ordered PtS0.75Se1.25, two-dimensional (2D) nanosheet
functional: GAM
remark: doubtful
electron affinity: 4.35 eV

Ir7Zr [Fm-3m], neutral V_Ir (next to 12 Ir), 32-atom simulation cell
functional: r2SCAN+SOC
density of states within about 0.4 eV of the Fermi level: 0.720 states/eV per atom

Ir2Ti2Ca [I4/mmm]
functional: r2SCAN+SOC
density of states within about 0.2 eV of the Fermi level: 0.686 states/eV per atom

BaB6 (barium hexaboride) [Pm-3m], (311) surface, film 6.4 angstroms in thickness
functional: HSE
calculated band gap: 0.00 eV

tetragonal NbSrO3, neutral V_O (4-fold site), 40-atom simulation cell
functional: TM
density of states within about 0.4 eV of the Fermi level: 0.290 states/eV per atom

Sn3Pd2PtY3 [P-62m]
functional: PET-MAD-S 1.6 (machine-learned potential)
remark: without LO-TO splitting
highest zone-center phonon: 175 cm⁻¹

Co12Y2P7 [P-6], As_P (site 1 of 3), site fraction 1/14
functional: r2SCAN+rVV10
remark: doubtful: the cells may differ in a second way, such as a distortion that only some of them made, so their differences needn't come from the stated change
density of states within about 0.4 eV of the Fermi level: 0.464 states/eV per atom
spin polarisation near the Fermi level: 12.62 %
net spin moment of the cell: 12.41 μB
largest spin moment on one atom: 1.245 μB

InSc2Se [P6_3/mmc]
functional: r²SCAN
density of states within about 0.2 eV of the Fermi level: 0.575 states/eV per atom

Y3Sc4N7 [R-3m], neutral Y vacancy (site 1 of 2), 42-atom cell
functional: GGA-PBEsol
remark: doubtful: it relaxed to a cell whose proportions differ from the given one's by over 8%
calculated widest gap near the Fermi level: 0.319 eV
calculated gap between filled and empty levels: 0.000 eV

Cd5ZnSe6 [P31m], (10-10) surface, 6.4 Å film
functional: HSE
calculated band gap: 2.64 eV

LiMnO2 (lithium manganese(III) oxide) [Fddd], neutral Li_Mn, vs. pure elements, 32 atoms/cell
functional: GGA-PBEsol
formation energy: -0.99 eV

SnNi(10-11) [P6/mmm], film 11.4 angstroms in thickness
functional: SevenNet-0 (machine-learned potential)
surface energy: 1.00 J/m²

Ti6C3N2 [C2/m]
functional: r²SCAN
mean distance from C to its 6 nearest neighbours: 2.131 Å

Cu2HfSe3 [P21/m], sheet, 1 layer
functional: vdW-DF-C09
electron affinity: 4.51 eV

In7P5Sb2 [Cm], Ga_In (site 6 of 7), site fraction 1/21
functional: GGA-PBEsol
calculated gap between filled and empty levels: 0.000 eV

SnSi3C [Cm], neutral Sn vacancy (4-fold site), 30-atom cell
functional: r²SCAN
density of states within about 0.4 eV of the Fermi level: 0.191 states/eV per atom

Zr4Hf3N7 [R3], C_N (site 2 of 3), site fraction 1/14
functional: HSE
density of states within about 0.4 eV of the Fermi level: 0.279 states/eV per atom

chalcopyrite copper aluminum disulfide, As_Al, site fraction 1/8
functional: optB88-vdW
calculated widest gap near the Fermi level: 1.354 eV
calculated gap between filled and empty levels: 1.354 eV
expt.: undoped CuAlS2 (chalcopyrite, I-42d): band gap = 3.5 eV (direct)

In4Zn3AgBa2 [P-4m2], neutral In_Zn (5-fold site), 30-atom simulation cell
functional: r²SCAN
mean outward shift of the defect site's first shell of neighbours: 0.143 Å
largest shift of a host atom: 0.327 Å

Ni3CoSi8 [Cmmm], neutral Si_i, vs. pure elements, 24 atoms/cell
functional: r²SCAN
formation energy: 5.16 eV

HgGa4As4Se [R3m], S substituting for Se, 1 in 4
functional: r²SCAN
remark: doubtful
substitution energy: -0.16 eV

Cu8Cr(001) [I4/mmm], film 5.4 angstroms in thickness
functional: r²SCAN
mean distance to the nearest neighbour: 2.499 Å
distance between the film's outermost nuclei: 3.989 Å
shortest distance between two atoms: 2.469 Å

Ca2SrTeO6 [R-3], N_O, site fraction 1/18
functional: DD-r2SCANH
calculated widest gap near the Fermi level: 4.343 eV
calculated gap between filled and empty levels: 4.343 eV
net spin moment of the cell: 1 μB
largest spin moment on one atom: 0.733 μB

Zr5Cu2In [I4/mmm]
functional: r²SCAN
volume: 19.7 Å³ per atom

LuScMn4C4 [F222]
functional: GGA-PBEsol
remark: doubtful: the cell and its end members may not have kept one structure
energy of mixing from ScMn2C2 and LuMn2C2 in the Fddd structure: 2.246 meV/atom

L10 IrV(101), film 13.1 angstroms in thickness
functional: HSE
density of states within about 0.2 eV of the Fermi level: 0.571 states/eV per atom

NiFe2Mn(11-20) [P3m1], film 7.3 angstroms in thickness
functional: r2SCAN+rVV10
calculated band gap: 0.00 eV

Ba2SrIn2P4 [C2/m]
functional: MACE-MPA-0+D3(BJ) (machine-learned potential)
shear modulus (Hill average): 23.18 GPa
Young's modulus (Hill average): 59.66 GPa
highest zone-centre vibration of the computed cell: 298.0 cm⁻¹
Poisson's ratio (Hill average): 0.287
longitudinal speed of sound in a polycrystal: 4.028 km/s
transverse speed of sound in a polycrystal: 2.201 km/s

Zn7Ru9Sb8 [Fm-3m], Ge_Sb (4-fold site), site fraction 1/8
functional: r²SCAN
density of states within about 0.4 eV of the Fermi level: 0.681 states/eV per atom

La2Pd4P3 [I-4m2], (100) surface, 6.2 Å film
functional: HSE
work function: 3.98 eV

LaNiO6I [P312], (11-20) surface, 5.2 Å film
functional: r2SCAN+rVV10
electron affinity: 5.47 eV

In7P6As [Imm2], S_P (site 3 of 3), site fraction 1/12
functional: r2SCAN+rVV10
remark: doubtful
substitution energy: 0.10 eV